DFT results

| crystal | space group | functional | remark | excess enthalpy over a mechanical mixture of Pm AlB5As6 and Pm InB5As6 [meV per atom] |
|---|---|---|---|---|
| ordered Al0.5In0.5B5As6 | #8 | r2SCAN | doubtful: it includes the strain energy of another functional's geometry | 1.454 |